Computed values

With GLLB-SC, we obtain for MgGePAs (I2₁2₁2₁) an average electron effective mass of 0.42 mₑ. Calculations on a (1 0 0)-oriented Sr₃Mg₂Zn₇ surface (C2/m) (9.3 Å thick film) with r2SCAN yield a vacuum work function of 3.0 eV.